Computed values

1. hexagonal-diamond Ge (space group P63/mmc), (10-10) surface, 13.8 Å film, hydrogen-capped: DFT (PBE) electron affinity 3.2 eV
2. (001) scheelite SrWO₄ surface (space group I4₁/a, no. 88), 5.9 Å film: HSE06@PBE electron affinity 1.9 eV
3. (010) Sn₃Ge₃SeS₂Te₃ surface (space group Cm, no. 8), 6.2 Å film: HSE06@PBE electron affinity 3.8 eV
4. (100) AlNbO₄ surface (space group Cmmm, no. 65), 9.5 Å film: hybrid DFT (HSE06) electron affinity 6.6 eV